Calculated properties

r2SCAN with semicore states predicts that an O atom (bonded to 1 In, 1 Ga and 2 Zn at 1.85 to 2.45 Å) in melt-quenched amorphous InGaZnO4 (quench rate 270 K/ps) (pristine structure from quench run 3) (remark: such values missed their lab check; a learned potential made the glass) has a ¹⁷O quadrupole coupling C_Q (eQV_zz/h) of 2.48 MHz.